Calculations on a neutral oxygen monovacancy in monoclinic LaCu2O4 in C2/c, #15 with r2SCAN meta-GGA yield a change in total cell magnetization due to one vacancy of 0.00 Bohr magnetons. With r2SCAN+rVV10, we obtain for a neutral Se vacancy in In2GeSiSe6 in P31m a change in total cell magnetization due to one vacancy of 0.00 Bohr magnetons. Calculations on a neutral nitrogen monovacancy in hexagonal Ca3GaN3 in P63/m, #176 with r2SCAN meta-GGA (remark: unsure) yield a change in total cell magnetization due to one vacancy of 0.00 Bohr magnetons. With r2SCAN meta-GGA, we obtain for a neutral nitrogen monovacancy in monoclinic Hf2Ti2N3 in C2/m, #12 a change in total cell magnetization due to one vacancy of 0.00 Bohr magnetons. With r2SCAN meta-GGA, we obtain for a neutral oxygen monovacancy in orthorhombic perovskite SrOsO3 a change in total cell magnetization due to one vacancy of -0.08 Bohr magnetons. Calculations on a neutral nitrogen monovacancy in rhombohedral Ba3MoN3 in R-3, #148 with r2SCAN meta-GGA yield a change in total cell magnetization due to one vacancy of 0.78 Bohr magnetons. With r2SCAN meta-GGA, we obtain for a neutral Pb vacancy in Pb2ZrTiO6 in P4mm a change in total cell magnetization due to one vacancy of 0.00 Bohr magnetons. With r2SCAN meta-GGA, we obtain for a neutral Cu vacancy in AgCuHgSiS4 in I-4 a change in total cell magnetization due to one vacancy of 0.00 Bohr magnetons. With r2SCANh, we obtain for a neutral O vacancy in Na4TeO5 in P-1 a change in total cell magnetization due to one vacancy of 0.00 Bohr magnetons. With r2SCAN+U, we obtain for a neutral O vacancy in ZnNiP2O7 in P21/c a change in total cell magnetization due to one vacancy of 0.00 Bohr magnetons. With r2SCAN meta-GGA, we obtain for a neutral nitrogen monovacancy in orthorhombic TbNb2N4 in Cmcm, #63 (remark: 4f moments left out) a change in total cell magnetization due to one vacancy of 0.00 Bohr magnetons. Calculations on a neutral Tb vacancy in TbWB4 in Pbam with r2SCAN meta-GGA (remark: 4f moments left out) yield a change in total cell magnetization due to one vacancy of 0.00 Bohr magnetons.